crystal & symmetry & system & method & remark & result \\
\hline
single Co adatom on Mo(110) with both in-plane lattice constants reduced by 1.5% & - & - & transition-state theory on r²SCAN+rVV10 & not checked against measurements; functionals disagree on its spin & rate per path of hopping in the easiest direction (25 °C) 1.4e+06 s⁻¹; rate per path of hopping in the easiest direction (100 °C) 2.5e+07 s⁻¹; rate per path of hopping in the easiest direction (250 °C) 6.9e+08 s⁻¹; rate per path of hopping in the easiest direction (400 °C) 4.3e+09 s⁻¹ \\
a-SiO$_{2}$ (4.1 OH/nm²) & - & reaction O-H* + APTES → O-Si(OEt)2(C3H8N)* + EtOH (APTES = (3-aminopropyl)triethoxysilane), 1.45 nm² cell, gas at 10 Pa & transition-state theory on ωB97M-V//r²SCAN+rVV10 & r2SCAN+rVV10 missed its lab check on sticking probabilities; a lower path may exist; one patch of a glass that a learned potential made; the slab has a lower form; with estimated vibrations & log10 of the net rate per site in s⁻¹, ignoring competing reactions (150 °C) -1.7; log10 of the net rate per site in s⁻¹, ignoring competing reactions (250 °C) -0.3; log10 of the net rate per site in s⁻¹, ignoring competing reactions (350 °C) -1.0; log10 of the net rate per site in s⁻¹, ignoring competing reactions (450 °C) -1.5 \\
C16 Zr2Ni & I4/mcm & r2SCAN structure & LAK & - & mean Fermi velocity 2.92 ×10⁵ m/s \\
Ga$_{3}$Pt$_{2}$ & P$\bar{3}$m1, no. 164 & r2SCAN structure & LAK + Boltzmann transport with a constant mean free path & not checked against measurements & transverse orbital magnetoresistance Δρ/ρ (averaged over three axes, with field times mean free path at 100 T nm) 0.62 %; transverse orbital magnetoresistance Δρ/ρ (averaged over three axes, with field times mean free path at 1000 T nm) 20 %; longitudinal orbital magnetoresistance Δρ/ρ (averaged over three axes, with field times mean free path at 100 T nm) 0.29 %; longitudinal orbital magnetoresistance Δρ/ρ (averaged over three axes, with field times mean free path at 1000 T nm) 8.0 % \\
a single Ir adatom on one layer of pseudomorphic Ru on Ir(111) & - & - & transition-state theory on r²SCAN+rVV10 & not checked against measurements; the program warned about an electronic state; the added element's arrangement is assumed & rate per path of hopping in the easiest direction (25 °C) 1100 s⁻¹; rate per path of hopping in the easiest direction (100 °C) 84000 s⁻¹; rate per path of hopping in the easiest direction (250 °C) 1.2e+07 s⁻¹; rate per path of hopping in the easiest direction (400 °C) 1.8e+08 s⁻¹ \\
bare C54-TiSi$_{2}$(001) slab & - & MoO2Cl2 adsorbed on a full inhibitor layer of 3-hexyne (bound by hexyne → C6H9* + H*; 2.6 per nm²), 1.57 nm² cell, gas at 10 Pa & transition-state theory on optB88-vdW//r²SCAN+rVV10 & not checked against measurements; the slab has a lower form; with estimated vibrations & log10 of the equilibrium fractional coverage by the intact molecule, ignoring reactions (400 °C) 0.0 \\
gaseous Nb(NH2)3⁻ & - & quartet, anion of: triamidoniobium & ωB97X-D3(BJ) & a ground state's spin is unsure & Hirshfeld charge on the Nb atom 0.20 e; Hirshfeld charge on each amido ligand -0.40 e; Hirshfeld spin population on the Nb atom 2.66; Hirshfeld spin population on each amido ligand 0.11 \\
an isolated pair of neutral Au and Hg atoms & - & lowest electronic state found, spin-unrestricted & scalar-relativistic LDA & unlike r2SCAN's & net number of unpaired spins (0.45 Å apart) 3 \\